First-principles data

Within MACE-MPA-0 (machine-learned potential), a V_Cr^{×} center in CrMoN2 in P6_3/mmc, no. 194 (vs. pure elements, 32 atoms/cell) is found to have a formation energy E_f of 0.5 eV.
A V_Ti^{×} center in TiZr2N3 in P-3m1, no. 164 (vs. pure elements, 24 atoms/cell) was studied in optB88-vdW (remark: doubtful: it includes the strain energy of another functional's geometry), where its formation energy E_f equals 3.5 eV.
Within SevenNet-l3i5 (machine-learned potential), a Ca_Al^{×} center in cubic Laves phase CaAl2 (24-atom cell, Al-rich growth conditions) is found to have a formation energy E_f of 2.2 eV.
A V_Hf^{×} center in CdI2-type HfS2 (27-atom supercell at -3% equibiaxial strain parallel to (0001), Hf-rich growth conditions) was studied in LDA (remark: doubtful: it includes the strain energy of another functional's geometry), where its formation energy E_f equals 7.3 eV.
A V_Ga^{×} center (site 3 of 3) in Ga3AlP2As2 in P3m1, no. 156 (vs. pure elements, 32 atoms/cell) was studied in PBE (remark: doubtful: it includes the strain energy of another functional's geometry), where its formation energy E_f equals 3.4 eV.
Within r2SCAN, a V_Ge^{×} center (next to 1 S and 2 Se) in SnGe3SSe3 in Pm, no. 6 (vs. pure elements, 32 atoms/cell) (remark: doubtful: it includes the strain energy of another functional's geometry) is found to have a formation energy E_f of 1.3 eV.
A Ga_As^{×} center in GaAlPAs in Pmm2, no. 25 (vs. pure elements, 32 atoms/cell) was studied in MACE-MPA-0 (machine-learned potential), where its formation energy E_f equals 1.7 eV.
Within LDA, an In_Ga^{×} center in CuAu-I ordered InGaAs2 (vs. pure elements, 32 atoms/cell) is found to have a formation energy E_f of 0.2 eV.
A Ti_Ba^{×} center in tetragonal BaTiO3 in P4mm, no. 99 (vs. pure elements, 40 atoms/cell) was studied in WC (remark: doubtful: it includes the strain energy of another functional's geometry), where its formation energy E_f equals 3.1 eV.
Within PBEsol, a neutral O vacancy (next to 1 Au and 3 Sc) in ScAu2InO4 in P-3m1 (32-atom cell, from the pure elements) is found to have a formation energy E_f of 4.0 eV.
A V_P^{×} center (site 4 of 4) in Hf3Si3P8 in C2, no. 5 (vs. pure elements, 28 atoms/cell) was studied in PBEsol, where its formation energy E_f equals 1.3 eV.
Within PET-OMat-S (machine-learned potential), a V_Si^{×} center in β-Si3N4 (28-atom cell, N-rich growth conditions) is found to have a formation energy E_f of 8.5 eV.